Calculated properties

the gas-phase electron-impact dissociative ionization CF3OCHF2 + e⁻ → F⁺ + CHF2OCF2 + 2e⁻ (parent molecule: difluoromethyl trifluoromethyl ether) was studied in CCSD(T)//ωB97X-D3(BJ), where its thermochemical threshold energy at 0 K equals 22.77 eV.

hexafluoroacetylacetone (enol) adsorbed on bare Cu(111) (intact molecule, surface coverage 1.14 nm^-2) was studied in r2SCAN+rVV10, where its shortest bond from adsorbate C to surface Cu equals 2.05 Å, its shortest bond from adsorbate O to surface Cu equals 2.06 Å, its largest change in C-O bond length on adsorption equals 0.132 Å, its largest change in C-C bond length on adsorption equals 0.109 Å and its largest change in C-F bond length on adsorption equals 0.026 Å.

Within PBE0-D3(BJ)//ωB97X-D3(BJ), Cl⁻ production by DEA to gas-phase TaCl5(OH2) with TaCl4(OH2) as the neutral fragment (remark: not checked against measurements) is found to have a thermochemical threshold energy at 0 K of 0.15 eV.

Within r2SCAN+rVV10//rev-vdW-DF2, an adlayer of C6H6 on Si-terminated Mo5Si3(110) (1.01 nm² cell) (remark: not checked against measurements) is found to have a mean adsorption energy per adsorbate (negative if bound) (1.0 per nm²) of -0.54 eV, a mean adsorption energy per adsorbate (negative if bound) (2.0 per nm²) of -0.58 eV, a mean adsorption energy per adsorbate (negative if bound) (3.0 per nm²) of -0.59 eV and a mean adsorption energy per adsorbate (negative if bound) (4.0 per nm²) of -0.57 eV.

Within r2SCAN+rVV10, rock-salt MgO ((111) film at -1% biaxial strain, space group R-3m) (remark: not checked against measurements) is found to have a computed band gap of 5.88 eV.

a free-standing (112) film of 8 cation layers cut from tetragonal (P42/nmc) Hf0.5Zr0.5O2 (indexed on a 3.6 × 3.6 × 5.2 Å cell, Hf and Zr in alternate planes, with 1 H2O taken up on each face per 37 Å² cell) was studied in LDA on r2SCAN+rVV10 geometries (remark: not checked against measurements; it may have no barrier to the lower form; only metastable), where its energy relative to the bulk monoclinic (P21/c) phase and free H2O at 0 K equals 297.7 meV per cation.

the reaction IrF* → Ir* + F* on Ir(211) precovered with 5.5 F per nm² (slab area 1.09 × 10⁻¹⁴ cm² per cell) was studied in harmonic transition-state theory on optB88-vdW//rev-vdW-DF2 (remark: the same calculation in rev-vdW-DF2 missed its lab check on clean surfaces' barriers; the barrier may be too high, as the path starts above the reactants' lowest state; may be too fast, as any rise to the separated fragments isn't counted), where its log10 of the forward rate constant in s⁻¹ (200 °C) equals -4.3, its log10 of the forward rate constant in s⁻¹ (300 °C) equals -1.4 and its log10 of the forward rate constant in s⁻¹ (400 °C) equals 0.6.

a free-standing (110) film of 6 cation layers cut from tetragonal (P42/nmc) ZrO2 (indexed on a 3.6 × 3.6 × 5.2 Å cell, at +3% biaxial strain, bare, held to its symmetry) was studied in r2SCAN+rVV10 (remark: not checked against measurements; keeps its phase only while its symmetry is held), where its mean bond length of O bound to 2 cations (at the surface) equals 2.08 Å, its mean Bader charge of O bound to 2 cations (at the surface) equals -1.27 e, its mean bond length of O bound to 3 cations (at the surface) equals 2.21 Å and its mean Bader charge of O bound to 3 cations (at the surface) equals -1.36 e.

Within HSE06, Fe on Hf's site in monoclinic HfO2 in P21/c (charge +2, spin 3, about C1 symmetry, nucleus: O with 3 Hf at 2.14 to 2.21 Å, 2.91 Å from the atom with the most spin) (remark: a lower, rearranged state exists) is found to have a net p spin on the atom (in its PAW sphere) of 0.636 electrons.

the rubidium–hafnium neutral-atom pair in isolation (lowest-energy electronic state found) was studied in scalar-relativistic r2SCAN, where its highest occupied orbital energy (1.4 Å apart) equals -3.19 eV, its highest occupied orbital energy (1.5 Å apart) equals -3.10 eV, its highest occupied orbital energy (1.6 Å apart) equals -3.12 eV, its highest occupied orbital energy (1.8 Å apart) equals -2.89 eV, its highest occupied orbital energy (2 Å apart) equals -2.63 eV and its highest occupied orbital energy (2.2 Å apart) equals -2.53 eV.

Within LAK with a full core hole on r2SCAN geometries, an O atom (neighbours In at 2.05 Å (which has 5 O), In at 2.08 Å (5 O), In at 2.15 Å (6 O)) in amorphous InGaZnO_x (In/Ga/Zn molar ratio 2/1/2) (sample 3, generated by quenching, no defect introduced, smeared by 1 eV, energy axis anchored to the peak position measured for ZnO) (remark: not checked against measurements; a learned potential made the glass) is found to have a peak cross-section of the O K-edge absorption (1st of 3 peaks) of 0.77 Mb, a peak cross-section of the O K-edge absorption (2nd of 3 peaks) of 0.80 Mb and a peak cross-section of the O K-edge absorption (3rd of 3 peaks) of 0.49 Mb.

a 3-atom Ir cluster on Ru(0001), with a full layer of H in fcc hollows (minimum-energy geometry found, adsorbate–surface reaction allowed) was studied in PBEsol (remark: the same calculation in r2SCAN+rVV10 missed its lab check; it reacts with the surface, and a lower structure may well be missing), where its binding energy per atom against isolated adatoms (positive if bound) equals 0.83 eV, its energy per atom relative to the bulk metal equals 1.39 eV and its binding energy per atom against free atoms (positive if bound) equals 6.98 eV.

Within HSE06-D3(BJ)//r2SCAN+rVV10, the etch step (*N)SiF3 + HF(g) + NH3(g) → *NH + NH3(g) + SiF4(g) (HF breaking the last Si-N back bond, with NH3 as the proton's relay; once the site has reacted with 2 HF; the site also has a dative bond) on β-Si3N4(0001) with 6.0 NH2 and 6.0 NH per nm² (1.50 nm² cell) (remark: not checked against measurements; the reference surface relaxed to a lower form) is found to have a co-adsorption energy of both molecules before reaction (negative if bound) of -1.24 eV, a reaction energy (from the separated reactants to the separated products) of -0.46 eV, a reaction energy (from the separated reactants to the adsorbed products, before desorption) of -1.80 eV and a desorption energy of both gaseous products of 1.34 eV.

RhCl adsorbed on Rh(111) precovered with 4.0 I per nm² (1.01 nm² cell) was studied in RPBE//rev-vdW-DF2 (remark: the same calculation in rev-vdW-DF2 missed its lab check on clean surfaces), where its formation energy (against Rh(s), HCl(g) and H2(g)) equals 0.58 eV and its change in adsorption energy from the clean surface (positive if weaker) equals 0.04 eV.

An O atom (bonded to 1 Ga and 3 Zn; to 1 In, 1 Ga and 2 Zn without the defect; 2.20 Å from the defect) at an O vacancy (charge +2; the missing O was bonded to 1 In, 1 Ga and 1 Zn; nearest metals Zn at 1.7 Å, Ga at 2.0 Å, In at 2.3 Å, Ga at 2.6 Å and Ga at 2.8 Å) in amorphous In-Ga-Zn oxide (In:Ga:Zn = 1:3:2) was studied in r2SCAN (remark: not checked against measurements; a learned potential made the glass; without the cell's charged background, about 0.2 eV higher per unit of positive charge; with the core hole its sign may differ), where its initial-state O 1s binding-energy shift (relative to its element's mean in the defect-free film) equals 0.62 eV and its initial-state O 1s binding-energy shift (relative to the same atom without the defect) equals 0.69 eV.

Within r2SCAN, an O atom (bonded to 1 Ga and 2 Zn; to 1 In, 2 Ga and 1 Zn without the defect; 3.10 Å from the defect) at interstitial H (charge +1; as a hydroxyl; nearest metals Zn at 2.4 Å, In at 2.6 Å, Zn at 2.6 Å, Ga at 2.7 Å and In at 2.8 Å) in amorphous InGaZnO_x (In/Ga/Zn molar ratio 2/1/1) (remark: such values missed their lab check; a learned potential made the glass; includes a lasting rearrangement of the glass) is found to have a quadrupole coupling C_Q of ¹⁷O of 4.43 MHz and a field-gradient asymmetry η of 0.67.